amorphous HfO2 with 6.7 OH per nm², reaction Ru(chd)(CO)3 → Ru(chd)(CO)2* + CO (Ru(chd)(CO)3 = tricarbonyl(1,3-cyclohexadiene)ruthenium), 1.19 nm² cell, gas at 10 Pa
functional: transition-state theory on optB88-vdW//r2SCAN+rVV10
remark: r2SCAN+rVV10 missed its lab check on sticking probabilities; one patch of a glass that a learned potential made
log10(r<sub>net</sub> / s⁻¹) per site at 150 °C, competing reactions neglected: -4.9
log10(r<sub>net</sub> / s⁻¹) per site at 250 °C, competing reactions neglected: -4.2
log10(r<sub>net</sub> / s⁻¹) per site at 350 °C, competing reactions neglected: -3.7
log10(r<sub>net</sub> / s⁻¹) per site at 450 °C, competing reactions neglected: -3.3

the reaction CH3CHC(C)O* → CH2CHC(C)O* + H* on Ru(10-15)
functional: optB88-vdW//rev-vdW-DF2
remark: the same calculation in rev-vdW-DF2 missed its lab check
reaction barrier measured from the adsorbed reactant: 0.52 eV

hydroxylated anatase TiO<sub>2</sub>(001) with 4.7 terminal OH/nm², etch step HF(g) → F (on 1 Ti) + H (on 1 O) (HF splitting its H-F bond, starting over Ti and O), 1.28 nm² surface cell
functional: ωB97M-V//r2SCAN+rVV10
remark: not checked against measurements
activation energy from the adsorbed state: 0.23 eV
transition state energy with respect to the separated reactants: -0.10 eV
reverse reaction barrier: 0.48 eV

alpha-quartz silica, K interstitial migration, path: the lowest for long-range travel along one line, charge +1
functional: DFT (r2SCAN)
remark: depends on the cell's size; not checked against measurements
volume of migration, defined as +∂E<sub>m</sub>/∂p: 4.0 Å³
dE_m/dε for in-plane biaxial strain, (001) plane (ε > 0 in tension): -29 meV/%
minimum strain derivative of the migration barrier over orientations, uniaxial stress along [100] (tensile strain positive): -64 meV/%
maximum strain derivative of the migration barrier over orientations, uniaxial stress along [100] (tensile strain positive): 26 meV/%

unimolecular dissociation pathway Mo(PF<sub>3</sub>)<sub>4</sub>⁻ → PF<sub>3</sub>⁻ + Mo(PF<sub>3</sub>)<sub>3</sub> in vacuum
functional: ωB97M-V//ωB97X-D3(BJ)
remark: not checked against measurements
dissociation energy at 0 K: 4.05 eV

Er-doped tetragonal (P42/nmc) ZrO<sub>2</sub> with Er on 12.5% of cation sites and compensating vacancies on 3.12% of O sites, unstressed, disorder represented by a single Zr<sub>28</sub>Er<sub>4</sub>O<sub>62</sub> quasirandom cell
functional: DFT (r2SCAN)
remark: the same calculation in r2SCAN+rVV10 missed its lab check; a more distorted form of the stress-free polar phase is lower
energy relative to the polar orthorhombic Pca2_1 phase: -41.3 meV per formula unit

N(CH<sub>3</sub>)<sub>3</sub> on Al-terminated θ-CuAl<sub>2</sub>(001)
functional: detailed balance with unit sticking on rev-vdW-DF2
remark: this method missed its lab check on binding energies
log10 of the rate constant for desorption in s⁻¹ at 200 °C: 7.3
log10 of the rate constant for desorption in s⁻¹ at 300 °C: 8.9
log10 of the rate constant for desorption in s⁻¹ at 400 °C: 10.0

β-Si3N4 (space group P63/m), interstitial Ta, charge +3, spin 1, about S6 symmetry, nucleus: Si with 4 N at 1.73 to 1.75 Å, 5.77 Å from the atom with the most spin, mean of 6 alike
functional: PBEsol on HSE06 geometries
integrated spin magnetization in the atom's Voronoi volume: 0.001 electrons

HF<sub>2</sub>⁻-induced splitting of Ge(OH)<sub>2</sub>F-OGe(OH)<sub>3</sub> (GeO<sub>2</sub> model cluster) at its Ge–O bond under aqueous conditions, 3 extra explicit H2O, [etchant] = 1 M, associative pathway
functional: ωB97M-V/C-PCM//B3LYP-D4
remark: this method missed its lab check; the change with temperature is unreliable
per-bond log10 TST rate (rate in s⁻¹) for 1 M etchant at T = 80 °C: 6.6

In-Ga-O in the amorphous phase (In:Ga at. ratio 1:1), O atom (bonded to 2 In and 2 Ga; 2.58 Å from the defect) at an O vacancy holding one H (charge +1; as H on metal; the missing O was bonded to 1 In and 3 Ga; nearest metals Ga at 1.8 Å, In at 2.0 Å, Ga at 2.5 Å, Ga at 2.7 Å and Ga at 3.0 Å)
functional: DFT (r2SCAN)
remark: not checked against measurements; a learned potential made the glass; without the cell's charged background, about 0.2 eV higher per unit of positive charge; with the core hole its sign may differ
initial-state contribution to the O 1s binding energy shift from the average over O atoms in the defect-free film: 0.27 eV
change in the atom's initial-state O 1s binding energy on introducing the defect: 0.17 eV

interstitial-type O defect in an electrode/dielectric/electrode stack of TiN(001) and amorphous Al<sub>2</sub>O<sub>3</sub> with 5.2 more O per square nanometre, 1.7 Å from the outermost electrode layer at interface 1, areal density 8.6×10¹³ cm⁻²
functional: DFT (r2SCAN)
remark: one site in one model; the defect moves or rebonds away from this site; includes another atom's leaving its site; includes a wider rearrangement of the stack; only its sign was checked against measurements
Δφ<sub>bn</sub> (positive if EWF rises): -0.50 eV

vacuum-separated Hf<sub>0.5</sub>Zr<sub>0.5</sub>O<sub>2</sub> (101) slab containing 5 cation planes and constructed from the tetragonal structure (space group P42/nmc), Miller indices referred to a 3.6 × 3.6 × 5.2 Å cell, alternating Hf and Zr planes, under +3% biaxial strain, clean surfaces
functional: r2SCAN on r2SCAN+rVV10 geometries
remark: not checked against measurements; it may have no barrier to the lower form; only metastable
surface formation energy (mean of both faces, relative to the equally strained crystal): 1.38 J m⁻²
energy with respect to strain-free monoclinic bulk (P21/c): 557.4 meV per cation
difference in vacuum energy level, positively poled face minus negatively poled face: -0.11 eV

stack of pseudomorphic Ge on Si0.25Ge0.75(001), at interface 2
functional: DFT (r2SCAN)
remark: not checked against measurements
conduction band offset (CBM of Si0.25Ge0.75 less that of Ge): -0.06 eV

tetragonal PbZr<sub>0.5</sub>Ti<sub>0.5</sub>O<sub>3</sub>(001) film (space group P4mm) between two short-circuited SrO-terminated SrMoO<sub>3</sub>(001) electrodes, 17 cation planes thick, ending in (Zr,Ti)O2, ordered alloy, cubic perovskite SrMoO3 strained to fit the film, abrupt single-domain model, planes counted from the interface that the polarization points away from
functional: r2SCAN+rVV10
remark: not checked against measurements
average cation charge from Bader analysis in cation layer 7: 2.47 e
average cation charge from Bader analysis in cation layer 8: 1.40 e
average cation charge from Bader analysis in cation layer 9: 2.47 e
average cation charge from Bader analysis in cation layer 10: 1.40 e
average cation charge from Bader analysis in cation layer 11: 2.47 e
average cation charge from Bader analysis in cation layer 12: 1.40 e

amorphous Ga-Zn oxide (Ga:Zn = 1:1), O atom (bonded to 2 Ga and 2 Zn; 3.67 Å from the defect) at an O vacancy (charge 0; the missing O was bonded to 2 Ga and 2 Zn; nearest metals Zn at 1.7 Å, Ga at 1.8 Å, Ga at 1.8 Å, Zn at 2.6 Å and Zn at 3.1 Å)
functional: LAK on r2SCAN geometries
remark: such values missed their lab check; a learned potential made the glass
¹⁷O quadrupole coupling constant (C_Q): -3.08 MHz

abstraction reaction AlCl3 + H → AlCl2 + HCl in the gas phase
functional: CCSD(T)//ωB97X-D3(BJ)
298 K reaction enthalpy: 53.6 kJ mol⁻¹